First-principles data

Pt$_4$Cu (C2/m), Cd$_{Cu}$ defect, substituted fraction x = 1/6 | AM05 (remark: doubtful: the average over energy may be far from the value at the Fermi level itself, and can even change the other way) | electronic DOS in a window of about ±0.4 eV centered on the Fermi energy: 1.109 states/eV per atom
CaLaPdCu (F-43m), Sr$_{La}$ defect, substituted fraction x = 1/8 | r²SCAN | cell parameter a: 7.194 Å | average distance from the dopant site to its 8 nearest neighbors: 3.228 Å | relative change in volume per atom: 0.310 %
HfTi$_2$SiO$_8$ (Imm2) | PBEsol | cell volume per atom: 10.2 Å³/atom
strontium aluminum niobate (Fm-3m), P$_{O}$ defect, substituted fraction x = 1/24 | r2SCAN+D3(BJ) | calculated largest energy gap near the Fermi level: 1.822 eV | calculated energy gap between occupied and unoccupied states: 0.000 eV